DFT results

Fr₂LiVS₄ (space group #70) was studied in r2SCAN+rVV10, where its field gradient Vzz (Fr) equals 5.02 ×10²¹ V/m², its field gradient's asymmetry (Fr) equals 0.61, its field gradient Vzz (Li) equals -0.055 ×10²¹ V/m², its field gradient's asymmetry (Li) equals 0.34, its quadrupole coupling size (Li) equals 0.053 MHz and its highest NQR line (Li) equals 0.027 MHz.
Within r2SCAN, CsV2SbO8 (space group P-3) is found to have a field gradient Vzz (Cs) of 2.93 ×10²¹ V/m², a field gradient's asymmetry (Cs) of 0.00, a quadrupole coupling size (Cs) of 0.243 MHz, a highest NQR line (Cs) of 0.052 MHz, a field gradient Vzz (V) of -2.03 ×10²¹ V/m² and a field gradient's asymmetry (V) of 0.00.
FeZn₅ (space group #8) was studied in r2SCAN, where its field gradient Vzz (Fe) equals 2.02 ×10²¹ V/m² and its field gradient's asymmetry (Fe) equals 0.49.
BaSn2Te4 (space group I422) was studied in r2SCAN+rVV10, where its field gradient Vzz (Ba) equals 1.70 ×10²¹ V/m², its field gradient's asymmetry (Ba) equals 0.00, its quadrupole coupling size (Ba) equals 9.69 MHz, its highest NQR line (Ba) equals 4.85 MHz, its field gradient Vzz (Sn) equals -3.10 ×10²¹ V/m² and its field gradient's asymmetry (Sn) equals 0.33.
Ca₆Ag₂N (space group #14) was studied in r2SCAN, where its field gradient Vzz (Ag) equals 4.74 ×10²¹ V/m², its field gradient's asymmetry (Ag) equals 0.36, its field gradient Vzz (N) equals -0.38 ×10²¹ V/m², its field gradient's asymmetry (N) equals 0.90, its quadrupole coupling size (N) equals 0.186 MHz and its highest NQR line (N) equals 0.181 MHz.
Within r2SCAN, YbCuSb2 (space group P4/nmm) is found to have a field gradient Vzz (Cu) of 0.04 ×10²¹ V/m², a field gradient's asymmetry (Cu) of 0.00, a quadrupole coupling size (Cu) of 0.219 MHz and a highest NQR line (Cu) of 0.109 MHz.
Cs3NaBe2F8 (space group P-3m1) was studied in r2SCAN, where its field gradient Vzz (Na) equals 0.27 ×10²¹ V/m², its field gradient's asymmetry (Na) equals 0.00, its quadrupole coupling size (Na) equals 0.691 MHz, its highest NQR line (Na) equals 0.346 MHz, its field gradient Vzz (Be) equals -0.147 ×10²¹ V/m² and its field gradient's asymmetry (Be) equals 0.00.
Sr6Ca2Mn5Fe3O24 (space group P2) was studied in r2SCAN+U, where its field gradient Vzz (Ca) equals -1.12 ×10²¹ V/m², its field gradient's asymmetry (Ca) equals 0.19, its quadrupole coupling size (Ca) equals 1.11 MHz and its highest NQR line (Ca) equals 0.236 MHz.
Rb3Ba2NpS6 (space group C2/m) was studied in r2SCAN+rVV10, where its field gradient Vzz (Ba) equals 7.95 ×10²¹ V/m², its field gradient's asymmetry (Ba) equals 0.07, its quadrupole coupling size (Ba) equals 45.4 MHz and its highest NQR line (Ba) equals 22.7 MHz.
lanthanum magnesium hexaaluminate (LaMgAl₁₁O₁₉) (space group #186) was studied in r2SCAN, where its field gradient Vzz (La) equals -11.2 ×10²¹ V/m², its field gradient's asymmetry (La) equals 0.00, its quadrupole coupling size (La) equals 55.6 MHz, its highest NQR line (La) equals 11.9 MHz, its field gradient Vzz (Mg) equals 0.42 ×10²¹ V/m² and its field gradient's asymmetry (Mg) equals 0.00.
Ta₈Rh (space group #139) was studied in r2SCAN, where its field gradient Vzz (Rh) equals 9.95 ×10²¹ V/m² and its field gradient's asymmetry (Rh) equals 0.00.
Within r2SCAN, Gd₂Re₂Si₂B (space group #12) is found to have a field gradient Vzz (Gd) of -2.32 ×10²¹ V/m², a field gradient's asymmetry (Gd) of 0.74, a quadrupole coupling size (Gd) of 71.2 MHz, a highest NQR line (Gd) of 38.7 MHz, a field gradient Vzz (Re) of -7.97 ×10²¹ V/m² and a field gradient's asymmetry (Re) of 0.06.
Within r2SCAN, La₁₁Cu₄Zn₉ (space group #65) is found to have a field gradient Vzz (Cu) of 5.62 ×10²¹ V/m², a field gradient's asymmetry (Cu) of 0.27, a quadrupole coupling size (Cu) of 29.9 MHz and a highest NQR line (Cu) of 15.1 MHz.
Within r2SCAN, ScMg2TiCu4 (space group P4/mmm) is found to have a field gradient Vzz (Sc) of -0.22 ×10²¹ V/m², a field gradient's asymmetry (Sc) of 0.00, a quadrupole coupling size (Sc) of 1.19 MHz, a highest NQR line (Sc) of 0.255 MHz, a field gradient Vzz (Ti) of 0.18 ×10²¹ V/m² and a field gradient's asymmetry (Ti) of 0.00.
Within r2SCAN, LiAc₂RuO₆ (space group #14) is found to have a field gradient Vzz (Li) of -0.041 ×10²¹ V/m², a field gradient's asymmetry (Li) of 0.62, a quadrupole coupling size (Li) of 0.040 MHz, a highest NQR line (Li) of 0.021 MHz, a field gradient Vzz (Ac) of -13.8 ×10²¹ V/m² and a field gradient's asymmetry (Ac) of 0.35.
KCrO2 (space group R-3m) was studied in r2SCAN+U, where its field gradient Vzz (K) equals -7.52 ×10²¹ V/m², its field gradient's asymmetry (K) equals 0.01, its quadrupole coupling size (K) equals 11.0 MHz, its highest NQR line (K) equals 5.48 MHz, its field gradient Vzz (Cr) equals 1.59 ×10²¹ V/m² and its field gradient's asymmetry (Cr) equals 0.10.